First-principles data

With HSE06 at r²SCAN's lattice, we obtain for As on Si's site next to N on Si's site in diamond cubic Si (space group Fd-3m) (charge 0, C3v symmetry, local vibrational mode: the only one, 2-fold degenerate) a harmonic vibrational frequency (64-site supercell, single k-point) of 706 cm-1.